compound  space group  functional  formation energy [eV/atom]
Rb2Ni2Si2O7  P-31m  PBE+U  -2.27